Simulation summary

r²SCAN+rVV10+SOC run on HfPdSi (space group P-62m, hexagonal), (10-10) facet, 13.2 Å film finished: N(E) within ~0.2 eV of EF = 0.301 states/eV per atom
DFT (r2SCAN) run on Pb7Se4Te3 (space group Immm), neutral Se vacancy (site 1 of 2), 28-atom cell, from the pure elements finished: defect formation enthalpy ΔHf = 2.65 eV
rVV10 run on Nb2Sn3S6Se4 (space group Cm, monoclinic) finished: heat of formation = -0.63 eV atom⁻¹
GAM run on Ba8AuIn2 (space group C2/m), (001) surface, 22.7 Å film (remark: doubtful: it includes the strain energy of another functional's geometry) finished: surface energy σ = 0.60 J m-2
DFT (PBEsol) run on Ba2CoN2 (space group C2/m), (010) surface, 5.6 Å film finished: N(E) within ~0.2 eV of EF = 0.626 states/eV per atom, degree of spin polarisation around EF = -14.23 %, largest local magnetic moment (spin contribution) = 0.921 Bohr magnetons
r²SCAN+rVV10 run on Fe2Ga2S5 (space group P63/mmc) (remark: not the ground state) finished: heat of formation = -0.70 eV atom⁻¹
hybrid DFT (HSE06) run on LiLaPtSn (space group F-43m, cubic), substitutional Ni impurity at the Pt site, 1 in 8 finished: calculated largest Eg near the Fermi energy = 0.808 eV, calculated energy separation between the highest filled and lowest empty states = 0.808 eV
DFT (PBEsol) run on α-Co2Si, substitutional Pd impurity at the Co site (site 2 of 2), 1 in 16 finished: N(E) within ~0.4 eV of EF = 0.951 states/eV per atom, degree of spin polarisation around EF = -7.31 %, net magnetic moment of the simulation cell (spin only) = 4.194 Bohr magnetons, largest local magnetic moment (spin contribution) = 0.416 Bohr magnetons
DFT (r2SCAN) run on TaMoN (space group Cm, monoclinic) finished: heat of formation = -0.56 eV atom⁻¹
DFT (PBEsol) run on Ir2Ni (space group I4/mmm, tetragonal), (001) facet, 10.8 Å film finished: WF = 5.73 eV
vdW-DF-cx run on Nb2Ru3In (space group P4/mmm) finished: N(E) within ~0.2 eV of EF = 0.850 states/eV per atom
hybrid DFT (HSE06) run on InSn5 (space group Cmmm, orthorhombic) finished: calculated energy band gap = 0.00 eV
r²SCAN+rVV10 run on CoPt3Ni2 (space group C2/m, monoclinic), (100) facet, 6.5 Å film finished: surface energy σ = 2.02 J m-2
vdW-DF3-opt2 run on MoPd3 (space group I4/mmm, tetragonal), (100) facet, 3.8 Å film finished: surface energy σ = 2.28 J m-2
hybrid DFT (HSE06) run on La4PdPtN4 (space group Cmmm, orthorhombic) (remark: doubtful: it includes the strain energy of another functional's geometry) finished: mixing energy relative to La2PtN2 and La2PdN2 in the I4/mmm structure = -1.180 meV atom⁻¹
DFT (PBEsol) run on BaFeRhP2 (space group I-4m2, tetragonal), neutral Rh-on-Fe antisite, 25-atom cell, from the pure elements finished: defect formation enthalpy ΔHf = -0.49 eV